DFT results

Formula	Space group	System	Theory	Remark	Result
RuPt	R-3m	(10-11)-oriented surface, d_slab = 9.3 Å	TM	-	density of states N(E) averaged over approximately E_F ± 0.2 eV 1.129 states/eV per atom
ZrTiSb2	P21	(001) surface, 11.0 Å film	r²SCAN	-	density of states N(E) averaged over approximately E_F ± 0.2 eV 0.551 states/eV per atom
Hf2ZrC2N	P3m1	-	GGA-PBEsol	-	density of states N(E) averaged over approximately E_F ± 0.2 eV 0.169 states/eV per atom; G_Hill 195.1 GPa; E_VRH 466.2 GPa; C11 512.2 GPa; C12 123.1 GPa; C13 132.7 GPa
Sc2PBi	R3m	-	r²SCAN	-	density of states N(E) averaged over approximately E_F ± 0.2 eV 0.740 states/eV per atom; average Fermi velocity 3.315 10⁵ m/s
LaAg2Sn2	I4/mmm	(100)-oriented surface, d_slab = 9.0 Å	HSE12	doubtful	density of states N(E) averaged over approximately E_F ± 0.2 eV 0.442 states/eV per atom
Sn2Si5C	Cm	(010)-oriented surface, d_slab = 9.6 Å	r²SCAN	-	density of states N(E) averaged over approximately E_F ± 0.2 eV 0.211 states/eV per atom
Rb2TcCl2I4	C2/m	(110)-oriented surface, d_slab = 6.1 Å	GGA-PBEsol	-	density of states N(E) averaged over approximately E_F ± 0.2 eV 1.511 states/eV per atom
CoNi2Si6	C2/m	-	LDA	-	density of states N(E) averaged over approximately E_F ± 0.2 eV 0.162 states/eV per atom
epsilon1-Cu3Ge	-	(001)-oriented surface, d_slab = 13.5 Å	GGA-PBEsol	-	density of states N(E) averaged over approximately E_F ± 0.2 eV 0.295 states/eV per atom
FeCo4Pt	-	(10-10) film, about 10 Å thick, with Mn for the outermost Co	r²SCAN	-	density of states N(E) averaged over approximately E_F ± 0.2 eV 0.602 states/eV per atom; spin polarization near E_F -55.25 %; largest on-site spin moment 3.955 μ_B
Mg3Y3Pd2Au	-	(10-10) film, about 13 Å thick (on the ordered crystal's own axes)	LDA	-	density of states N(E) averaged over approximately E_F ± 0.2 eV 0.886 states/eV per atom
CuGaAl	P4/nmm	(100) surface, 10.2 Å film	HSE06	doubtful	density of states N(E) averaged over approximately E_F ± 0.2 eV 0.235 states/eV per atom